cubic Al2Gd3P6Sb3 in No. 217; PBE+U; largest single-site spin moment (m_max): 7.050 μB